tetragonal Hg$_{2}$STe [P$\bar{4}$m2] was studied in PBE+D4+SOC, where its average volume per atom equals 30 Å³/atom.